DFT results

formula  space group  theory  hole mass (harmonic mean over directions) [m_e]
tI16-B₂CO  -  DFT-PBEsol  0.681
HfMo₂S₈  P3̄m1, no. 164  r2SCAN+D3(BJ)  0.704